Simulation summary

With DFT (r2SCAN), we obtain for Ga4 Nb1 Zr1 (space group F-43m) a cell volume per atom of 16.2 Å^3/atom.